lutetium gold oxide LuAuO2 in R-3m, no. 166, temperature: 300 | r²SCAN | 4-phonon to total scattering rate ratio for heat-carrying modes (phonon BTE, r2SCAN, 300 K): 24 % | mean free path above which phonons carry half of the heat at 300 K (Boltzmann transport, r²SCAN): 20.7 nm